Simulation summary

At the r2SCAN meta-GGA level, an In atom (bonded to 5 O; 3.48 Å from the defect) at an O vacancy with one H 4.0 Å away (charge -1; as H on metal; the missing O was bonded to 4 In; the metals nearest to the vacant site are In at 1.7 Å, In at 1.9 Å, In at 2.0 Å, Zn at 3.7 Å and Ga at 3.8 Å) in amorphous indium gallium zinc oxide with an atomic ratio of In:Ga:Zn = 4:1:1 (remark: not checked against measurements; a learned potential made the glass; metals trap two of the electrons, and in HSE06 such forms are almost never as stable as charge +1; without the cell's charged background, about 0.2 eV higher per unit of positive charge; with the core hole its sign may differ) shows an In 1s binding energy shift in the initial-state approximation, relative to the In mean in the pristine film of 0.07 eV and an initial-state ΔBE(In 1s) vs. the same atom without the defect of 0.06 eV.
According to r2SCAN meta-GGA, an In atom (bonded to 5 O; 3.81 Å from the defect) at an O vacancy with one H 2.2 Å away (charge -1; as H on metal; the missing O was bonded to 4 Zn; the metals nearest to the vacant site are Zn at 1.6 Å, Zn at 1.6 Å, Zn at 1.9 Å, Zn at 2.3 Å and Zn at 3.4 Å) in non-crystalline In-Zn oxide of metal composition In:Zn = 1:5 (remark: not checked against measurements; a learned potential made the glass; it may ionize in a larger cell; metals trap two of the electrons, and in HSE06 such forms are almost never as stable as charge +1; without the cell's charged background, about 0.2 eV higher per unit of positive charge; with the core hole its sign may differ) has an In 1s binding energy shift in the initial-state approximation, relative to the In mean in the pristine film of 0.02 eV and an initial-state ΔBE(In 1s) vs. the same atom without the defect of -0.01 eV.
According to r2SCAN meta-GGA, an In atom (bonded to 6 O; 2.78 Å from the defect) at interstitial H (charge -1; as H on metal; nearest metals Zn at 1.7 Å, Zn at 2.0 Å, In at 2.4 Å, In at 2.8 Å and Ga at 3.6 Å) in amorphous indium gallium zinc oxide with an atomic ratio of In:Ga:Zn = 2:3:1 (remark: not checked against measurements; a learned potential made the glass; usually not the lowest form at this charge; includes a lasting rearrangement of the glass; without the cell's charged background, about 0.2 eV higher per unit of positive charge; with the core hole its sign may differ) has an In 1s binding energy shift in the initial-state approximation, relative to the In mean in the pristine film of 0.11 eV and an initial-state ΔBE(In 1s) vs. the same atom without the defect of -0.03 eV.
At the r2SCAN meta-GGA level, an In atom (with a share of the trapped electrons; neighbours O at 2.18, 2.20, 2.23 and 2.27 Å; nearest metal Ga at 2.64 Å; 2.55 Å from the defect) at interstitial H (charge -1; as a hydroxyl; nearest metals In at 2.6 Å, In at 2.8 Å, In at 2.8 Å, In at 2.8 Å and Ga at 2.8 Å) in non-crystalline In-Ga oxide of metal composition In:Ga = 2:1 (remark: not checked against measurements; a learned potential made the glass; metals trap two of the electrons, and in HSE06 such forms are almost never as stable as charge +1; includes a lasting rearrangement of the glass; without the cell's charged background, about 0.2 eV higher per unit of positive charge; with the core hole its sign may differ) shows an In 1s binding energy shift in the initial-state approximation, relative to the In mean in the pristine film of 0.60 eV and an initial-state ΔBE(In 1s) vs. the same atom without the defect of 0.56 eV.
According to r2SCAN meta-GGA, an In atom (bonded to 6 O and 1 H; to 6 O without the defect; 1.92 Å from the defect) at interstitial H (charge -1; as H on metal; nearest metals Zn at 1.8 Å, In at 1.9 Å, In at 2.9 Å, In at 3.3 Å and In at 3.4 Å) in amorphous indium gallium zinc oxide with an atomic ratio of In:Ga:Zn = 10:1:1 (remark: not checked against measurements; a learned potential made the glass; the structure isn't a minimum in HSE06; usually not the lowest form at this charge; without the cell's charged background, about 0.2 eV higher per unit of positive charge; with the core hole its sign may differ) has an In 1s binding energy shift in the initial-state approximation, relative to the In mean in the pristine film of 0.18 eV and an initial-state ΔBE(In 1s) vs. the same atom without the defect of -0.11 eV.
At the r2SCAN meta-GGA level, an In atom (bonded to 6 O; 2.62 Å from the defect) at interstitial H (charge -1; as H on metal; nearest metals Zn at 1.6 Å, In at 2.1 Å, In at 2.6 Å, In at 3.0 Å and In at 3.4 Å) in amorphous In-Ga-Zn oxide (In:Ga:Zn = 2:1:2) (remark: not checked against measurements; a learned potential made the glass; usually not the lowest form at this charge; without the cell's charged background, about 0.2 eV higher per unit of positive charge; with the core hole its sign may differ) shows an In 1s binding energy shift in the initial-state approximation, relative to the In mean in the pristine film of 0.51 eV and an initial-state ΔBE(In 1s) vs. the same atom without the defect of 0.09 eV.
At the r2SCAN meta-GGA level, an In atom (bonded to 5 O; 3.72 Å from the defect) at an O vacancy holding one H (charge +1; as H on metal; the missing O was bonded to 3 Ga; nearest metals Ga at 2.0 Å, Ga at 2.1 Å, Ga at 2.2 Å, In at 3.5 Å and In at 3.7 Å) in non-crystalline In-Ga oxide of metal composition In:Ga = 1:5 (remark: not checked against measurements; a learned potential made the glass; without the cell's charged background, about 0.2 eV higher per unit of positive charge; with the core hole its sign may differ) shows an In 1s binding energy shift in the initial-state approximation, relative to the In mean in the pristine film of 0.17 eV and an initial-state ΔBE(In 1s) vs. the same atom without the defect of 0.01 eV.
At the r2SCAN meta-GGA level, an In atom (bonded to 6 O; 2.53 Å from the defect) at an O vacancy (charge +2; the missing O was bonded to 4 In; nearest metals In at 2.4 Å, In at 2.4 Å, In at 2.4 Å, In at 2.5 Å and In at 3.1 Å) in amorphous In2O3 (remark: not checked against measurements; a learned potential made the glass; without the cell's charged background, about 0.2 eV higher per unit of positive charge; with the core hole its sign may differ) shows an In 1s binding energy shift in the initial-state approximation, relative to the In mean in the pristine film of 0.23 eV and an initial-state ΔBE(In 1s) vs. the same atom without the defect of 0.11 eV.